tetragonal CuCoTi$_4$ (P4/mmm, #123); r2SCAN + spin-orbit coupling; spin-only magnetisation 0.08 T
monoclinic Fe$_2$MgAsO$_4$ (C2/c, #15); r2SCAN+U; avg. Bader vol. (Mg) 5.1 Å³; avg. Bader vol. (Fe) 9.9 Å³; avg. Bader vol. (As) 14.6 Å³; avg. Bader vol. (O) 12.6 Å³
monoclinic Fe$_2$Zr$_3$Si$_4$ (C2/m, #12); r²SCAN; elastic tensor component C$_{44}$ 96.8 GPa; elastic tensor component C$_{55}$ 89.0 GPa; elastic tensor component C$_{66}$ 119 GPa; elastic tensor component C$_{15}$ 4.7 GPa; elastic tensor component C$_{25}$ 10.5 GPa; elastic tensor component C$_{35}$ -21.4 GPa
orthorhombic SnNi$_5$Sc$_6$ (Cmmm, #65); r²SCAN; R at λ = 450 nm 43 %; R at λ = 550 nm 38 %; R at λ = 633 nm 36 %; R at λ = 650 nm 35 %
monoclinic InPd$_2$Y$_2$ (C2/c, #15); r²SCAN; (ρλ)_max (worst transport axis) 30.6 ×10⁻¹⁶ Ω m²
tetragonal TaHf$_4$N$_4$ (I4/m, #87); r²SCAN; avg. Bader vol. (Hf) 12.2 Å³; avg. Bader vol. (Ta) 17.9 Å³; avg. Bader vol. (N) 11.5 Å³
tetragonal Y$_2$Rh$_5$Ge$_2$Bi (P4/mbm, #127); r²SCAN; average Bader charge of Y 1.76 e; average Bader charge of Rh -0.76 e; average Bader charge of Ge 0.06 e; average Bader charge of Bi 0.15 e
RbHTe (Amm2); r2SCAN+rVV10; number of electrons in occupied 4p states per Rb atom 6.0; Rb 4p-band center vs. VBM (occupied states) -11.28 eV; number of electrons in occupied 1s states per H atom 1.0; H 1s-band center vs. VBM (occupied states) -7.29 eV; number of electrons in occupied 5s states per Te atom 1.8; Te 5s-band center vs. VBM (occupied states) -10.13 eV
orthorhombic WSc$_3$B$_7$ (Cmcm, #63); r²SCAN; average Bader charge of Sc 1.60 e; average Bader charge of W 0.85 e; average Bader charge of B -0.81 e
rhombohedral YCaAsS (R3m, #160); r²SCAN; hole eff. mass (ab plane) 0.48 m₀; hole effective mass along the c axis 0.75 m₀
MnNiRh2 (P4/mmm); r²SCAN; formation enthalpy -0.18 eV/atom
tetragonal Ni$_2$Mg$_2$Y (I4/mmm, #139); r²SCAN; (ρλ)_max (worst transport axis) 12.0 ×10⁻¹⁶ Ω m²
monoclinic Ag$_6$V$_2$O$_{13}$As$_2$ (C2/c, #15); r²SCAN; number of electrons in occupied 4p states per As atom 1.2; As 4p-band center vs. VBM (occupied states) -6.04 eV; number of electrons in occupied 2p states per O atom 4.9; O 2p-band center vs. VBM (occupied states) -3.73 eV
monoclinic Pt$_4$NbHf (C2/m, #12); r²SCAN; intraband plasma frequency 4.56 eV; rms Fermi velocity ⟨v_F²⟩^(1/2) 6.86 ×10⁵ m/s; product of electrical resistivity ρ and carrier mean free path λ 17.1 ×10⁻¹⁶ Ω m²; smallest intraband plasma frequency 3.92 eV; highest plasma frequency ω$_p$ in any direction 4.84 eV; resistivity × MFP along the best axis 14.8 ×10⁻¹⁶ Ω m²
NaSr2ReN4 (P21/m); r²SCAN; hole effective mass along b 0.98 m₀; hole effective mass at 9° from the normal to the ab plane 5.2 m₀; hole effective mass m$_h$* at 9° from [100] 9.9 m₀
BaSrAl2Si2 (P-3m1); r²SCAN; density of electronic states at ε$_F$ 0.42 per eV per atom
tetragonal Ga$_7$ZnSr$_2$ (P-4m2, #115); r²SCAN (remark: metallic, and in good metals electrons carry most of the heat); Pugh ratio (K/G) 2.12; speed of longitudinal sound waves 4.03 km s⁻¹; transverse acoustic velocity 2.17 km s⁻¹; v$_m$ 2.42 km s⁻¹; Debye temp. 263 K; minimum phonon thermal conductivity 0.62 W/m·K
hexagonal V$_3$TiS$_8$ (P6$_3$mc, #186); r²SCAN; (ρλ)_max (worst transport axis) 312 ×10⁻¹⁶ Ω m²; degree of spin polarization of the current 91 %
rhombohedral InNa$_2$RbBr$_6$ (R3, #146); r2SCAN+rVV10; electron band mass 0.79 m₀
tetragonal PtRh (I4$_1$/amd, #141); r²SCAN; absorption cross section per particle volume (C$_{abs}$/V) for a small sphere immersed in water, 400 to 700 nm 7.5 μm²/μm³; absorption cross section per particle volume (C$_{abs}$/V) for a small sphere immersed in water, 700 to 1350 nm 1.5 μm²/μm³
CoPt2Cu (R-3m); r²SCAN; absolute value of the spin moment μ$_S$ at the Co site (SOC included) 2.10 μ_B; absolute value of the spin moment μ$_S$ at the Pt site (SOC included) 0.19 μ_B; net spin moment μ$_S$ from a spin-orbit calculation 2.36 μB per formula unit
orthorhombic Ce$_2$O$_9$As$_2$ (Cmce, #64); r²SCAN; m$_e$* along c 24 m₀; effective mass of electrons along the crystallographic a axis 32 m₀
orthorhombic Rh$_3$BaSi$_2$ (Imma, #74); r²SCAN; d$_{NN}$(Rh–Si) 2.42 angstrom; d$_{NN}$(Ba–Rh) 3.23 angstrom
K2TlYO4 (P2/m); r²SCAN; electron band mass 0.37 m₀
Y7SiS5 (Cmcm); r²SCAN; mean atomic volume 22.4 Å³/atom
monoclinic Mo$_4$V (C2/m, #12); r²SCAN; mean atomic volume 15.2 Å³/atom
Tb3Se4 (I-43d); r²SCAN; formation enthalpy -2.08 eV/atom
tetragonal Ir$_3$Ti$_5$ (P4/mmm, #123); r²SCAN; intraband plasma frequency 3.01 eV; rms Fermi velocity ⟨v_F²⟩^(1/2) 3.09 ×10⁵ m/s; product of electrical resistivity ρ and carrier mean free path λ 18.5 ×10⁻¹⁶ Ω m²; smallest intraband plasma frequency 1.90 eV; highest plasma frequency ω$_p$ in any direction 3.43 eV; resistivity × MFP along the best axis 14.6 ×10⁻¹⁶ Ω m²
tetragonal AlWTaTi (P4mm, #99); r²SCAN; d$_{NN}$(Ti–W) 2.74 angstrom; d$_{NN}$(Ta–W) 2.75 angstrom; d$_{NN}$(Ti–Al) 2.79 angstrom
tetragonal RuZr$_2$ (I4/mmm, #139); r²SCAN; average interband ε₂ between 800 and 2500 nm 34
triclinic MnTa$_3$P$_6$O$_{24}$ (P1, #1); r2SCAN+U; average Bader charge of Mn 2.04 e; average Bader charge of Ta 3.18 e; average Bader charge of P 3.92 e; average Bader charge of O -1.46 e
orthorhombic Ir$_5$V (Cmmm, #65); r²SCAN; avg. Bader vol. (V) 8.3 Å³; avg. Bader vol. (Ir) 15.1 Å³